Calculated properties

According to BEEF-vdW, Sc3Zr in I4/mmm has an electronic DOS in a window of about ±0.4 eV centered on the Fermi energy of 1.551 states/eV per atom.
At the MS-PBEl level, Pt4AgTiCu4 in Pmmm shows an electronic DOS in a window of about ±0.4 eV centered on the Fermi energy of 0.526 states/eV per atom.
At the HSE06 level, Zn2Y6Ga3Si in I4mm (in the unit cell of Mg2Y6Ga3Si) shows an electronic DOS in a window of about ±0.4 eV centered on the Fermi energy of 0.439 states/eV per atom.
At the MS1 level, AlIn5As6 in P-31m shows an electronic DOS in a window of about ±0.4 eV centered on the Fermi energy of 0.406 states/eV per atom and a formation energy referenced to the P63/mmc phases of AlAs and InAs of 22.17 meV atom⁻¹.